TiMo in Pmmn was studied in r2SCAN, where its Ti 3d partial density of states at the Fermi level per eV per Ti atom equals 1.02 and its Mo 4d partial density of states at the Fermi level per eV per Mo atom equals 0.56.